With DFT-PBEsol, we obtain for InGaAl₃As₅ [Imm2] (remark: doubtful) a relative permittivity εr (electronic contribution, averaged over directions) of 11.19 and a mean long-wavelength refractive index of 3.346. With DFT-HSE06, we obtain for B₃PSb₂ [P3m1] a frequency of the lowest Γ-point optical mode (negative values denote imaginary frequencies) of 92.30 1/cm.